First-principles data

formula  space group  system  theory  remark  result
Al<sub>7</sub>GaN<sub>8</sub>  Cm  C dopant on a Ga site (C<sub>Ga</sub>), ordered compound, μ<sub>i</sub> set to the pure elements  r²SCAN with HSE06 band edges  not checked against measurements  formation energy with Fermi level in mid gap 5.01 eV; most stable charge with Fermi level in mid gap 1 e
reactant complex of the gas-phase ligand exchange Cu(Me-amd) + SiH3N(CH3)2 → Cu(N(CH3)2) + SiH3N(C(CH3)(NCH3))(CH3)  -  singlet; Me-amd: N,N'-dimethylacetamidinate  ωB97X-D3(BJ)  -  Cu-N distance (bond that the reaction breaks) 1.89 Å; Cu-N Mayer bond order (bond that the reaction breaks) 0.83; Si-N distance (bond that the reaction breaks) 1.79 Å; Si-N Mayer bond order (bond that the reaction breaks) 0.87; Cu-N distance (bond that the reaction forms) 1.96 Å; Cu-N Mayer bond order (bond that the reaction forms) 0.46
molybdenum–osmium neutral-atom pair in isolation  -  lowest state identified, atoms colliding head-on, vs. initial relative kinetic energy  scalar-relativistic Hartree-Fock  not checked against measurements  distance of closest approach (at 300 eV) 0.949 Å; distance of closest approach (at 1000 eV) 0.719 Å; distance of closest approach (at 3000 eV) 0.528 Å
gaseous WO2(NH2)2⁺  -  doublet, cation of: diamidodioxotungsten  ωB97X-D3(BJ)  -  O-W-O angle 113 degrees